DFT results

solid Hf(hmds)(C5H5)Cl2, molecular crystal, sp. gr. P-1, Z(primitive) = 2, assumed isotypic with the Ti analogue by rev-vdW-DF2 => average Hf-Cl bond distance 2.381 Å, average Hf-N bond distance 2.023 Å, average Hf-C bond distance 2.501 Å, nearest C–C distance between neighbouring molecules 3.24 Å, shortest intermolecular Cl···H distance 2.80 Å, nearest H–H distance between neighbouring molecules 2.24 Å